DFT results

Crystal; Symmetry; Case; Functional; Remark; Result
clean GaN(10-10); -; Si atom (bonded to 3 Cl and Si, and to N of the surface) of intact adsorbed Si2Cl6, adsorbed at a surface density of 1.01 × 10¹⁴ per cm²; HSE06 ΔSCF on r2SCAN+rVV10 geometries; "not checked against measurements; partly dissociated, with a bond stretched by over 18%; at best metastable, as a reacted form is lower"; Si 2p3/2 binding energy minus that of Si bonded to 3 Cl and Si in gaseous Si2Cl6 -1.44 eV
the aqueous oxidation of the Si-H bond of Si-H on the dimer of a nine-atom cage cut from Si(100) and capped with H (a cluster model of silicon) by H2O2 with NH3; -; 3 further explicit waters, etchant at 1 mol/L, its parts already together, multistep oxidation; r2SCAN-D4/SMD//B3LYP-D4; this method missed its lab check; "overall free-energy barrier ΔG‡ (25 °C, largest climb from the reactants or any earlier minimum) 64.5 kJ/mol; log₁₀(k_TST/s⁻¹) per bond (25 °C, [preassociated etchant] = 1 M) 1.5"
a-In–Ga–Zn–O with cation ratio In:Ga:Zn = 3:2:1; -; "In atom (bonded to 4 O; 3.36 Å from the defect) at an O vacancy (charge 0; the missing O was bonded to 2 In, 1 Ga and 1 Zn; nearest metals In at 1.7 Å, Ga at 1.8 Å, Zn at 2.2 Å, In at 2.4 Å and In at 3.4 Å)"; r2SCAN meta-GGA; "not checked against measurements; a learned potential made the glass; with the core hole its sign may differ"; "In 1s XPS binding energy shift (initial-state approximation) referenced to the mean of all In sites in the defect-free film 0.26 eV; initial-state indium 1s core-electron binding energy minus that of the same atom without the defect 0.02 eV"
TiSi2; P6222; C40 structure, in tension along [10-10], other stresses relaxed; r2SCAN meta-GGA; -; "volume strain εV in tension at ε = 1% 0.8 %; volume strain εV in tension at ε = 2.5% 1.9 %; volume strain εV in tension at ε = 5% 3.9 %; volume strain εV in tension at ε = 7.5% 5.8 %; volume strain εV in tension at ε = 10% 7.6 %; volume strain εV in tension at ε = 12.5% 9.4 %"
bixbyite In2O3; -; complex formed by an In vacancy and a Ga-for-In substitution (V_{In}–Ga_{In}), In sites: CN = 6 to O, d_avg = 2.19 Å, and CN = 6 to O, d_avg = 2.19 Å, M = 2 μB (q = +1), 1 μB (q = 0); HSE06 hybrid DFT; the same atoms are lower as another defect; "generalized coordinate change ΔQ, charge states +1/0 2.94 amu^½ Å; maximum displacement of any atom between the q = +1 and q = 0 geometries 0.17 Å"
Si-Ce co-doped m-HfO2 (P21/c), 3.12 cat% Si and 3.12 cat% Ce; -; fully relaxed Hf30SiCeO64 supercell, one special quasi-random structure; r2SCAN+rVV10; not checked against measurements; "min(apc, bpc, cpc) 5.102 Å; intermediate pseudo-cubic cell parameter 5.148 Å; largest pseudocubic lattice parameter 5.317 Å"
reaction Ni(tmeda)Cl* + AlH(CH3)2Cl* → Ni(tmeda)(CH3)Cl* + AlH(CH3)Cl* on Al-terminated Ni2Al3(10-11); -; tmeda: tetramethylethylenediamine; harmonic transition-state theory on r2SCAN+rVV10//rev-vdW-DF2; "the same calculation in rev-vdW-DF2 missed its lab check on barriers; the barrier may be far too high, as the path may not begin at the reactant's lowest pose"; "log₁₀(k1/s⁻¹), forward step, per site with θ = 1 for each adsorbed reactant, T = 200 °C -8.3; log₁₀(k1/s⁻¹), forward step, per site with θ = 1 for each adsorbed reactant, T = 300 °C -4.6; log₁₀(k1/s⁻¹), forward step, per site with θ = 1 for each adsorbed reactant, T = 400 °C -2.0"
Rh; Fm-3m, no. 225; [111] tensile test at a constant confining pressure of 4 GPa, other stresses relaxed, stress and strain measured from the hydrostatically compressed state; r2SCAN meta-GGA; run without spin, though a magnetic state lies lower at the highest stress; "volume strain εV in tension at ε = 1% 0.6 %; volume strain εV in tension at ε = 2.5% 1.5 %; volume strain εV in tension at ε = 5% 3.1 %; volume strain εV in tension at ε = 7.5% 4.7 %"
Pt; Fm-3m, no. 225; interstitial S atom (S_{i}), energetically most favorable site, gaseous S2 as the S reservoir; RPBE on rescaled r2SCAN geometries; "not checked against measurements; run without spin, though r2SCAN would give the crystal moments; the small cell strains the interstitial, raising its energy"; "solution energy E_sol excluding zero-point energy 1.95 eV; dissolution energy with r2SCAN zero-point correction 2.02 eV"
Y-doped, O-deficient tetragonal HfO2 (P42/nmc) with Y on 6.25% of cation sites and compensating vacancies on 1.56% of O sites; -; film constrained in plane to the (111) net of the polar phase, biaxially strained by -3%, own lowest-energy orientation, alloy modeled by one Hf30Y2O63 SQS; DFT (PBEsol); "the same calculation in r2SCAN+rVV10 missed its lab check; the tetragonal cell is distorted, and is tetragonal only on average"; energy relative to the polar o-phase (Pca2_1) film -30.0 meV per formula unit
amorphous gallium zinc oxide with an atomic Ga:Zn ratio of 1:5; -; "Zn atom (neighbours O at 1.95, 1.99 and 2.01 Å; H at 1.74 Å; nearest metal Zn at 2.89 Å; 1.74 Å from the defect) at an O vacancy holding one H (charge 0; as H on metal; the missing O was bonded to 1 Ga and 2 Zn; nearest metals Ga at 1.6 Å, Zn at 1.9 Å, Zn at 1.9 Å, Zn at 2.9 Å and Ga at 3.2 Å)"; HSE06 on r2SCAN geometries; "a learned potential made the glass; it may ionize in a larger cell; this form is never the stable one in HSE06"; "atomic s spin population ρs in the PAW sphere -0.004 electrons; p-orbital spin population in the atom's PAW sphere 0.002 electrons; net spin of d character in the atom's projector augmented-wave sphere 0.017 electrons"
monoclinic HfO2; P21/c; S on O's site next to a vacancy of O, charge +1, spin 1/2, on the O site with 3 Hf at a mean 2.08 Å and the O site with 3 Hf at a mean 2.08 Å, about C1 symmetry, nucleus: Hf with 6 O at 2.03 to 2.28 Å and 1 S at 2.50 Å, 5.95 Å from the atom with the most spin; HSE06 hybrid DFT; -; "atomic spin population (Voronoi partitioning) 0.025 electrons; s contribution to the site's PAW-sphere spin magnetisation 0.001 electrons; p-orbital spin population in the atom's PAW sphere 0.002 electrons; d contribution to the site's PAW-sphere spin magnetisation 0.016 electrons"
reaction Ru(CH2CHCHCH2)(PhEt)(g) + 6 N2H4(g) → Ru(s) + 12 HCN(g) + 14 H2(g); -; PhEt: ethylbenzene; ωB97M-V with measured sublimation enthalpies; this method missed its lab check; enthalpy change of the reaction at 298 K 9.62 eV
bare cubic TaN(100), distorted; -; etch step HBr(g) → Br (on 1 Ta) + H (on 1 N) (HBr splitting its H-Br bond, starting over Ta and N), simulation cell with a 1.54 nm² cross-section parallel to the surface; r2SCAN+rVV10; "its electronic state is in doubt; the ideal slab's distortion is peculiar to this cell"; ΔE_ZPE for the reaction, from isolated reactants to product 0.18 eV
GaN (P63mc) with In on 6.25% of the Ga sites (2.7×10²¹ cm⁻³); -; periodic array of neutral dopants, at the undoped r2SCAN lattice, no spin-orbit coupling; LAK on r2SCAN geometries; not checked against measurements; "calculated bandgap of the undoped material 2.704 eV; calculated occupied–unoccupied gap of the doped cell on the sampled k-grid 2.559 eV"
one He atom on free-standing monolayer 1H-MoS2 with a hole of one ring (three Mo and three S columns); -; -; HSE06-D3(BJ) on r2SCAN+rVV10 geometries; "r2SCAN+rVV10 missed its lab check on the few such cases measured; the empty sheet may be in a higher spin state; partly strain, at r2SCAN+rVV10's lattice constant; only a gas that has settled in a well meets a barrier"; ΔE (free gas → permeation TS) -0.031 eV